A Hg-on-Cu substitution (site 2 of 2) in Cu2I3 (Cc, no. 9) (substituted fraction x = 1/12) was studied in HSE, where its density of states within about 0.4 eV of the Fermi energy equals 0.659 states/eV per atom.

Within r²SCAN+SOC, a Pt-on-Rh substitution in Ca2Rh (Fm-3m, no. 225) (substituted fraction x = 1/16) is found to have an energy of substitution of -1.59 eV.